Simulation summary

At the rev-vdW-DF2//r2SCAN+rVV10 level, the reaction NH3(g) → NH2* + H* (dissociative adsorption; NH2 goes to the Ge atom and H to the Sn atom) at the two atoms of one dimer (bare Ge and bare Sn) on bare Ge(001)-2×1 surface (2.56 nm² cell) (remark: r2SCAN+rVV10 missed its lab check on barriers) shows a transition-state energy relative to the adsorbed state of 1.75 eV, a TS energy vs. separated reactants of 0.72 eV and a reverse barrier of 0.99 eV.